calcium metavanadate [C2/m, #12]; LDA; atomic volume: 13.1 Å³/atom